formula & functional & d(As-O) to the leaving ligand in the reactant [Å] & Σ(Wiberg-Mayer bond orders) to the leaving ligand & inverse compliance constant of the breaking bond [N/m] & atoms-in-molecules (AIM) charge on the leaving ligand in the reactant [e] & vertical bond dissociation energy, electronic energy only [kJ/mol] \\
\hline
the gas-phase reaction As(OSiMe3)3 → As(OSiMe3)2 + OSiMe3 & PBE0-D3(BJ) & 1.775 & 0.78 & 323 & -0.63 & 399 \\